Calculated properties

Task: estimate the HSE result for Ge1 Si4 Sn1 (P3m1) (-0.8% [0001] uniaxial strain).
Answer: atomic volume 23 Å³ per atom

Task: estimate the vdW-DF result for CsRbZn2P2 (P-3m1).
Answer: electron effective mass 0.10 m_e

Q: What does GGA-PBEsol give for Ag4 Pd1 Y1 (R3m) (remark: without LO-TO splitting)?
A: The maximum zone-center phonon frequency (no LO-TO splitting) is 281 cm-1.

Task: estimate the GGA-PBEsol result for Ag5 Au1 Cu2 (I4/mmm).
Answer: elastic constant C33 170.1 GPa, elastic constant C44 62.61 GPa, ν_VRH 0.355, polycrystalline longitudinal elastic wave velocity v_l 4.074 km/s, polycrystalline transverse sound velocity 1.930 km/s and Debye temperature from elastic constants 259.6 K